We ran r²SCAN+rVV10 on C9H11BO4 (space group P-1) and found that its average electron effective mass is 4.80 mₑ.
When Li2MnV(PO4)2 (space group P21/m) is calculated with r²SCAN+U, the average electron effective mass is 0.61 mₑ.
We ran r²SCAN on Hf3Au4Sn4 (space group I-42m) and found that its average electron effective mass is 0.55 mₑ.
When Ga3AlN4 (space group Pm) is calculated with r²SCAN, the average electron effective mass is 0.23 mₑ.
When LiMn(HPO4)2 (space group P21212) is calculated with r²SCAN+U, the average electron effective mass is 2.20 mₑ.
When ordered Cd0.5Zn0.5S (space group Pna21) is calculated with r²SCAN, the average electron effective mass is 0.19 mₑ.
When calcite-type GaBO3 (space group R-3c) is calculated with r²SCAN, the average electron effective mass is 0.59 mₑ.
When silver tantalate (space group R-3c) is calculated with r²SCAN, the average electron effective mass is 0.49 mₑ.
We ran r²SCAN on LiYbW2O8 (space group P2/c) and found that its average electron effective mass is 42.00 mₑ.
When Ruddlesden–Popper Ca3Mn2O7 (space group Cmc21) is calculated with r²SCAN+U, the average electron effective mass is 0.53 mₑ.
We ran r²SCAN on KLiPu2O4 (space group Cmcm) and found that its average electron effective mass is 2.00 mₑ.
When BaEuAl4O8 (space group P-31m) is calculated with r²SCAN, the average electron effective mass is 0.42 mₑ.
When Tl2Cr2TeSe6 (space group C2/m) is calculated with r²SCAN+rVV10, the average electron effective mass is 0.46 mₑ.
We ran r²SCAN on BiCrO4F (space group C2/m) and found that its average electron effective mass is 2.60 mₑ.
When Na3Sr2EuBiAs2 (space group Amm2) is calculated with r²SCAN+rVV10, the average electron effective mass is 0.18 mₑ.
When Na3PbF6 (space group R3) is calculated with r²SCAN, the average electron effective mass is 3.30 mₑ.
We ran r²SCAN+rVV10 on KYPdCl6 (space group P312) and found that its average electron effective mass is 17.00 mₑ.
We ran r²SCAN on BaHg2TcF8 (space group P-1) and found that its average electron effective mass is 32.00 mₑ.
We ran r²SCAN+U on InCrTaO6 (space group P42nm) and found that its average electron effective mass is 4.50 mₑ.
We ran r²SCAN on ThCdAsN (space group R-3m) and found that its average electron effective mass is 0.38 mₑ.
When LaPrZr2O7 (space group Imma) is calculated with r²SCAN, the average electron effective mass is 1.00 mₑ.
When SnGeO3 (space group P21/c) is calculated with r²SCAN+rVV10, the average electron effective mass is 0.59 mₑ.
We ran r²SCAN+rVV10 on SrSnGe2S6 (space group C2/c) and found that its average electron effective mass is 0.89 mₑ.
We ran r²SCAN on K2CaThO4 (space group P2/m) and found that its average electron effective mass is 0.73 mₑ.
We ran r²SCAN on AgCr5S8 (space group P21/m) and found that its average electron effective mass is 4.20 mₑ.
We ran r²SCAN on SrTh(CN2)3 (space group R3) and found that its average electron effective mass is 1.60 mₑ.
When Pm2GaSbO7 (space group Imma) is calculated with r²SCAN, the average electron effective mass is 0.37 mₑ.
We ran r²SCAN+rVV10 on C10H10N12O2Zn (space group P21/c) and found that its average electron effective mass is 4.30 mₑ.
When Ca3Al2P4 (space group C2/c) is calculated with r²SCAN, the average electron effective mass is 0.86 mₑ.
When Sm2SnS5 (space group Pbam) is calculated with r²SCAN, the average electron effective mass is 0.24 mₑ.
We ran r²SCAN+rVV10 on platinum(IV) sulfate (space group P21/c) and found that its average electron effective mass is 14.00 mₑ.
When FrNiCoF6 (space group Imma) is calculated with r²SCAN+U, the average electron effective mass is 8.70 mₑ.